formula & space group & system & theory & remark & result \\
\hline
W$_{3}$Mo$_{3}$B$_{2}$P$_{2}$ & Amm2 & biaxially strained by +1% in the (001) plane & SCAN & - & electronic density of states near the Fermi level (within about 0.2 eV) 0.512 states/eV per atom \\
Ni4AgCuSn2 & R-3m & +0.8% uniaxial strain along [1-100] & PBE & - & electronic density of states near the Fermi level (within about 0.2 eV) 0.563 states/eV per atom; E$_{strain}$ 0.166 meV atom⁻¹; stress along the uniaxial loading direction (positive for tension) 0.354 GPa \\
barium hafnium ruthenium oxide Ba₂HfRuO₆ & P4/mmm, #123 & (001) plane strained biaxially by +0.8% & LDA & not the ground state & electronic density of states near the Fermi level (within about 0.2 eV) 0.498 states/eV per atom; largest on-site spin moment 0.001 μB \\
CuHfF6 & P-1 & +1.5% shear strain between [100] and [010] & PBE+U & - & electronic density of states near the Fermi level (within about 0.2 eV) 0.551 states/eV per atom \\
rock-salt cadmium telluride & Fm$\bar{3}$m & biaxially strained by -1.5% in the (001) plane & PBE+D3(BJ) & - & electronic density of states near the Fermi level (within about 0.2 eV) 0.424 states/eV per atom; avg. Fermi velocity v$_{F}$ 5.838 10⁵ m/s; E$_{strain}$ 4.782 meV atom⁻¹; mean biaxial stress (tension positive) -1.932 GPa \\
TiCrS$_{3}$ & R3c & - & LDA & - & electronic density of states near the Fermi level (within about 0.2 eV) 0.427 states/eV per atom; degree of spin polarisation around E$_{F}$ -80.71 %; largest on-site spin moment 2.110 μB \\
antiperovskite Ti$_{3}$InC & Pm$\bar{3}$m & - & rSCAN & - & electronic density of states near the Fermi level (within about 0.2 eV) 0.640 states/eV per atom \\
vanadium ditelluride & - & freestanding sheet, in-plane ε$_{xx}$ = ε$_{yy}$ = +2% & LDA & - & electronic density of states near the Fermi level (within about 0.2 eV) 0.828 states/eV per atom; degree of spin polarisation around E$_{F}$ -12.85 %; largest on-site spin moment 0.260 μB; mean in-plane stress (σ$_{xx}$ + σ$_{yy}$)/2 (negative in compression) 1.510 N/m \\